CsCl-type AlRh
functional: PET-MAD-S 1.6 (machine-learned potential)
remark: without LO-TO splitting
highest-frequency Γ mode without LO–TO splitting: 284 cm^-1

tetragonal PdBaGe3 [I4mm, tetragonal], pressurized to 2 GPa
functional: r²SCAN
remark: without LO-TO splitting
highest-frequency Γ mode without LO–TO splitting: 210 cm^-1

orthorhombic AuAs [Cmcm, orthorhombic]
functional: PET-OMAD-S (machine-learned potential)
remark: without LO-TO splitting
highest-frequency Γ mode without LO–TO splitting: 187 cm^-1

TiNb2 [Cmmm]
functional: HSE
remark: without LO-TO splitting
highest-frequency Γ mode without LO–TO splitting: 240 cm^-1

anti-CdI2-type Ti2O, +3% [11-20]/[1-100] shear strain
functional: HSE
remark: without LO-TO splitting
highest-frequency Γ mode without LO–TO splitting: 510 cm^-1

orthorhombic WNb2ZrP4 [Pmm2, orthorhombic]
functional: GGA-PBEsol
remark: without LO-TO splitting
highest-frequency Γ mode without LO–TO splitting: 409 cm^-1

1T-TiS2, -1% uniaxial strain parallel to [11-20]
functional: r2SCAN+D3(BJ)
remark: without LO-TO splitting
highest-frequency Γ mode without LO–TO splitting: 384 cm^-1

tetragonal AlGaCaS4 [P4/nbm, tetragonal]
functional: HSE
remark: without LO-TO splitting
highest-frequency Γ mode without LO–TO splitting: 501 cm^-1

rhombohedral ZnCdMg2Se4 [R3m, rhombohedral]
functional: MACE-MPA-0 (machine-learned potential)
remark: without LO-TO splitting
highest-frequency Γ mode without LO–TO splitting: 308 cm^-1

rhombohedral RbCsHCl [R3m, rhombohedral], +1.6% equibiaxial strain in (0001), other strain components zero
functional: LDA
remark: without LO-TO splitting
highest-frequency Γ mode without LO–TO splitting: 568 cm^-1

CoAu2In2 [P3m1]
functional: PET-OMat-S (machine-learned potential)
remark: without LO-TO splitting
highest-frequency Γ mode without LO–TO splitting: 174 cm^-1

cubic Al2La6O [Fm-3m, cubic], +1.5% uniaxial strain parallel to [110]
functional: r²SCAN
remark: without LO-TO splitting
highest-frequency Γ mode without LO–TO splitting: 275 cm^-1

Fe3Pb [P63/mmc]
functional: EAM (force field)
remark: without LO-TO splitting
highest-frequency Γ mode without LO–TO splitting: 215 cm^-1

tetragonal ZnTaGe2 [P4/mmm, tetragonal]
functional: PET-OMAD-S (machine-learned potential)
remark: without LO-TO splitting
highest-frequency Γ mode without LO–TO splitting: 225 cm^-1

monoclinic Sc2C3N6 [C2/m, monoclinic]
functional: GGA-PBEsol
remark: without LO-TO splitting
highest-frequency Γ mode without LO–TO splitting: 2081 cm^-1

double perovskite Ba2LiO6I
functional: r²SCAN
remark: without LO-TO splitting
highest-frequency Γ mode without LO–TO splitting: 694 cm^-1